Formula & Symmetry & Case & Functional & Result \\
\hline
monoclinic InAgSTe & No. 9 & (010) surface, 13.0 Å slab & HSE12 & calculated smallest valence-to-conduction band gap at the same k-point 2.126 eV \\
rhombohedral ordered LaP$_{0.5}$As$_{0.5}$ & No. 166 & (11$\bar{2}$0) surface, 4.3 Å slab & HSE06 hybrid DFT & calculated smallest valence-to-conduction band gap at the same k-point 1.661 eV \\
monoclinic ordered In$_{0.5}$Al$_{0.5}$P$_{0.5}$As$_{0.5}$ & No. 8 & (010) surface, 10.2 Å slab & DFT (PBEsol) & calculated smallest valence-to-conduction band gap at the same k-point 1.237 eV \\
Rb2SrSnTe4 & I-42m & - & WC & calculated smallest valence-to-conduction band gap at the same k-point 1.192 eV \\
monoclinic NbTlOBr$_4$ & No. 5 & freestanding sheet, thickness 1 layer & HSEsol & calculated smallest valence-to-conduction band gap at the same k-point 2.336 eV; hole effective mass (harmonic mean over directions) 0.561 m_e \\
rhombohedral Hf$_3$S$_2$SeTe$_3$ & No. 146 & freestanding sheet, thickness 1 layer & r2SCAN+D3(BJ) & calculated smallest valence-to-conduction band gap at the same k-point 0.913 eV \\
RhAsP & P21/c & - & LAK & calculated smallest valence-to-conduction band gap at the same k-point 0.826 eV \\
rhombohedral BiLi₂RbCl₆ & R3̄ & - & r2SCAN+SOC & calculated smallest valence-to-conduction band gap at the same k-point 3.399 eV \\